Simulation summary

crystal  space group  method  remark  result
Eu$_{3}$As$_{2}$S$_{8}$  R$\bar{3}$c  r²SCAN+rVV10  -  absolute value of the nuclear quadrupole coupling constant of arsenic 15.7 MHz; highest As NQR frequency 7.87 MHz
Ba2Mg4InGa3  P-4m2  r2SCAN  -  average Bader volume of Ba 29.9 Å3; average Bader volume of Mg 9.8 Å3; average Bader volume of In 40.5 Å3; average Bader volume of Ga 43.2 Å3
Ca$_{2}$ZnBi$_{2}$  Ibam  r²SCAN+rVV10  -  average Bader volume of Ca 15.8 Å3; average Bader volume of Zn 17.7 Å3; average Bader volume of Bi 49.0 Å3
Rb$_{2}$RhAgH$_{6}$  P$\bar{3}$m1  r2SCAN  -  CBM effective mass 0.81 m_0
MoO2Br2  Pmm2  r²SCAN+rVV10  -  volume per atom 24.9 Å3/atom
IrB  P4/nmm  r2SCAN  -  ε′(633 nm) -5.3; imaginary dielectric function ε$_{2}$(633 nm) 24
RuCuSn$_{4}$  I4/mcm  r2SCAN  -  C$_{11}$ 182 GPa; C$_{12}$ 43.4 GPa; C$_{13}$ 67.2 GPa; C$_{33}$ 202 GPa; C$_{44}$ 22.6 GPa; C$_{66}$ 57.0 GPa
Na2Ag2US4  C2/m  r²SCAN shifted to the HSE06 gap  -  calculated absorption onset relative to the band gap 0.37 eV; threshold energy for direct absorption of 10 per micrometer 3.20 eV; 589 nm absorption coefficient due to k-conserving transitions 0.00 per μm; ideal solar conversion efficiency of a 0.5 micron thick PV cell without phonon-assisted absorption 9.1 %
RbHg$_{2}$Br$_{4}$  P1  r²SCAN+rVV10  -  shortest Hg–Br distance 2.54 Å; Hg–Hg nearest-neighbor distance 2.60 Å; shortest Rb–Br distance 3.35 Å
Ti$_{2}$MoRu  P4/mmm  r2SCAN  -  ε′(633 nm) 3.4; imaginary dielectric function ε$_{2}$(633 nm) 26
Ba$_{4}$GaIr$_{2}$O$_{10}$  Cmc2$_{1}$  r2SCAN  -  C$_{44}$ 55.2 GPa; C$_{55}$ 33.0 GPa; C$_{66}$ 39.4 GPa
MgRhAg$_{2}$  P4/mmm  r2SCAN  -  density of states at the Fermi level 0.45 per eV per atom
Sc2Ni2Sn  Immm  r2SCAN  -  ρλ along the worst axis 36.1 ×10⁻¹⁶ Ω m²
Au7Zn2Ga  C2/c  r2SCAN  -  gallium 4p occupation number per atom 2.7; occupied Ga 4p band centre relative to E$_{F}$ -4.29 eV
Pd$_{6}$ZnSb  P4/mmm  r2SCAN  -  average Bader volume of Pd 15.8 Å3; average Bader volume of Zn 11.6 Å3; average Bader volume of Sb 16.4 Å3
C$_{12}$H$_{9}$BrClN$_{3}$O$_{3}$  Cc  HSE06  -  calculated minimum direct band gap 3.36 eV; calculated E$_{gap}$ with SO coupling 3.36 eV
Pd$_{14}$PtTe  Amm2  r2SCAN  -  avg. Bader charge (Pd) -0.02 e; avg. Bader charge (Pt) -0.32 e; avg. Bader charge (Te) 0.57 e
La$_{3}$GeTe$_{2}$  Immm  r²SCAN+rVV10  -  L* value 63; colour parameter a* -2; yellowness (b*) 0.00; CIE 1976 a,b chroma 2
Y3MnAlS7  P6_3, #173  HSE06  -  calculated bandgap energy 2.84 eV
Ti4VFe5  P4/mmm  r2SCAN  -  elastic shear modulus 72.6 GPa; E-modulus 171 GPa; Poisson ratio (ν) 0.18; theoretical density 6.50 g/cc; bulk modulus −V(∂P/∂V) 88.2 GPa; universal anisotropy 0.09
CaPbF$_{6}$  Fm$\bar{3}$m  r²SCAN shifted to the HSE06 gap  -  static index of refraction (electronic only) 1.40; high-frequency dielectric constant 1.96; index of refraction at 589 nm 1.41; Abbe number V$_{d}$ 53; threshold energy for direct absorption of 1 per micrometer 6.50 eV; calculated absorption onset relative to the band gap 0.51 eV
AgZn$_{2}$WO$_{6}$  P2$_{1}$/c  r2SCAN  -  E(VB) − E(VB−1) in the spin channel of the valence-band maximum 0.00 eV
FePd5P  P4/mmm  r2SCAN  metallic, and in good metals electrons carry most of the heat  B/G ratio 2.65; v$_{l}$ 5.26 km/s; S-wave velocity V$_{S}$ 2.63 km/s; Debye velocity 2.95 km/s; Debye characteristic temperature 359 K; κ$_{ph}$,min 0.98 W m⁻¹ K⁻¹
Cs2NaInBr4  P2/m  r²SCAN+rVV10  -  CBM effective mass 0.67 m_0